{"formula": "hydroxylated monoclinic HfO2(-111) surface (2.3 terminal OH/nm², 2.3 bridging OH/nm²)", "case": "P atom (in Cl2P; bonded to 2 Cl, and to O of the surface) of reacted PCl3 (split into Cl2P (on Hf and O) and Cl (on Hf)), θ = 0.76 nm⁻²", "xc": "r²SCAN ΔSCF on r²SCAN+rVV10 geometries", "remark": "not checked against measurements; other products may be lower", "P 2p3/2 binding energy shift relative to P bonded to 3 Cl in gas-phase PCl3 [eV]": -1.99, "initial-state contribution to the P 2p3/2 core-level shift relative to P bonded to 3 Cl in gas-phase PCl3 [eV]": -0.85, "final-state contribution to the P 2p3/2 core-level shift relative to P bonded to 3 Cl in gas-phase PCl3 [eV]": -1.14}
{"formula": "OH/H-terminated Si(100)-(2×1) (one of each per dimer, all OH on the same side of the dimer row)", "case": "P atom (in Cl2P; bonded to 2 Cl, and to Si of the surface) of reacted PCl3 (split into Cl2P (on Si) and Cl (on Si)), θ = 0.85 nm⁻²", "xc": "HSE06 ΔSCF on r²SCAN+rVV10 geometries", "remark": "not checked against measurements; the surface is metastable, as it has a lower form; other products may be lower; less sure, as electrons probably drifted into a level that the hole pulls down", "P 2p3/2 binding energy shift relative to P bonded to 3 Cl in gas-phase PCl3 [eV]": -3.82}
{"formula": "bare In0.5Ga0.5As(110)", "case": "P atom (bonded to 3 H, and to Ga of the surface) of intact adsorbed PH3, coverage 0.69 per nm²", "xc": "r²SCAN ΔSCF on r²SCAN+rVV10 geometries", "remark": "not checked against measurements; the alloy is an ordered stand-in", "P 2p3/2 binding energy shift relative to P bonded to 3 H in gas-phase PH3 [eV]": -0.80, "initial-state contribution to the P 2p3/2 core-level shift relative to P bonded to 3 H in gas-phase PH3 [eV]": 1.85, "final-state contribution to the P 2p3/2 core-level shift relative to P bonded to 3 H in gas-phase PH3 [eV]": -2.65}
{"formula": "hydroxylated wurtzite ZnO(0001) (5.6 bridging OH/nm²)", "case": "P atom (bonded to 3 H, and to Zn of the surface) of intact adsorbed PH3, θ = 0.92 nm⁻²", "xc": "HSE06 ΔSCF on r²SCAN+rVV10 geometries", "remark": "not checked against measurements; the slab has an unscreened polarization field; a bond of the surface opens", "P 2p3/2 binding energy shift relative to P bonded to 3 H in gas-phase PH3 [eV]": -1.70}